First-principles data

compound  space group  system  theory  remark  result
Zn4GeSb3  Pm-3m  on the lattice of Au4GeSb3  HSE06  -  density of states within about 0.2 eV of the Fermi level 0.374 states/eV per atom
Co2 Ga3 Ni1  P4/mmm  -1% equibiaxial strain in (001)  rVV10  -  density of states within about 0.2 eV of the Fermi level 0.470 states/eV per atom
purple plague (AuAl2)  Fm-3m  +2% biaxial strain in the (111) plane, other dimensions held  r²SCAN  -  density of states within about 0.2 eV of the Fermi level 0.301 states/eV per atom; mean Fermi velocity 11.03 10⁵ m/s; energy relative to the unstrained cell 11.46 meV/atom; mean in-plane stress, positive in tension 4.925 GPa
hexagonal close-packed Ti  -  -  mBEEF  -  density of states within about 0.2 eV of the Fermi level 0.939 states/eV per atom; mean Fermi velocity 3.136 10⁵ m/s
Co1 Cu1 Ru2 W4  Amm2  -  r²SCAN  -  density of states within about 0.2 eV of the Fermi level 0.635 states/eV per atom
Al4 Ir1 Rh3  P4/mmm  at 10 GPa  HSE12s  -  density of states within about 0.2 eV of the Fermi level 0.152 states/eV per atom
Mo4 Ru1 Ti1  C2/m  -  r²SCAN-L  -  density of states within about 0.2 eV of the Fermi level 0.792 states/eV per atom
Co5 In2 Ni1  R3m  -  r²SCAN  doubtful: the average over energy may be far from the value at the Fermi level itself, and can even change the other way  density of states within about 0.2 eV of the Fermi level 0.746 states/eV per atom
Bi1 Ca2 Mn1 O6  C2/m  uniaxial [010] strain of -2.4%  WC  -  density of states within about 0.2 eV of the Fermi level 0.274 states/eV per atom; spin polarisation near the Fermi level 26.63 %; largest spin moment on one atom 2.617 μB
Ir1 Y3  Cmcm  -  PBEsol  -  density of states within about 0.2 eV of the Fermi level 1.184 states/eV per atom
Pt1 W3  Pm-3n  cell parameters taken from Cr3Pt  LDA  -  density of states within about 0.2 eV of the Fermi level 0.632 states/eV per atom
Cu5 Li4  I4/mmm  -  r²SCAN  -  density of states within about 0.2 eV of the Fermi level 0.271 states/eV per atom
Fe6 Ga1 Tl1  P4/mmm  +1.5% equibiaxial strain in (001)  PBEsol  -  density of states within about 0.2 eV of the Fermi level 0.471 states/eV per atom; spin polarisation near the Fermi level -44.87 %; largest spin moment on one atom 2.481 μB; magnetocrystalline anisotropy (positive for an easy axis) 0.038 meV/atom; magnetocrystalline anisotropy per volume (positive for an easy axis) 0.476 MJ/m³; orbital moment of the most magnetic element 0.066 μB
Ru2 Sb2 Sc1  I4/mmm  -  OFR2  -  density of states within about 0.2 eV of the Fermi level 0.521 states/eV per atom
Nb2 S6 W1  P-6m2  at 0.5 GPa  r²SCAN+D3(BJ)  -  density of states within about 0.2 eV of the Fermi level 0.573 states/eV per atom
Ta1 Zn7  Fm-3m  uniaxial [111] strain of +1.5%  WC  -  density of states within about 0.2 eV of the Fermi level 0.295 states/eV per atom
Al1 Au1 B4  P6/mmm  at 12 GPa  HSE12s  -  density of states within about 0.2 eV of the Fermi level 0.090 states/eV per atom
NaCl-type HgTe  -  at 2 GPa  WC  -  density of states within about 0.2 eV of the Fermi level 0.536 states/eV per atom; mean Fermi velocity 8.865 10⁵ m/s
Co2 Nb1 Ni1  P4/mmm  -  AM05  -  density of states within about 0.2 eV of the Fermi level 0.804 states/eV per atom; mean Fermi velocity 2.223 10⁵ m/s; spin polarisation near the Fermi level -31.11 %; largest spin moment on one atom 0.317 μB
Sc4 Se3 Sn1  Cmmm  -1.5% equibiaxial strain in (010)  PBEsol  -  density of states within about 0.2 eV of the Fermi level 0.458 states/eV per atom; energy relative to the unstrained cell 6.595 meV/atom; mean in-plane stress, positive in tension -3.518 GPa
Ga2AlNAs2  P-3m1  -  PBEsol  -  density of states within about 0.2 eV of the Fermi level 0.349 states/eV per atom
SrLaPt2P2  P-3m1  +2% biaxial strain in the (0001) plane, other dimensions held  rev-vdW-DF2  -  density of states within about 0.2 eV of the Fermi level 0.232 states/eV per atom
PdIn  Pm-3m  -  rSCAN  -  density of states within about 0.2 eV of the Fermi level 0.315 states/eV per atom; mean Fermi velocity 11.01 10⁵ m/s
Al1 Au1 Se1 Te1  P4mm  at 2 GPa  PBEsol  -  density of states within about 0.2 eV of the Fermi level 0.235 states/eV per atom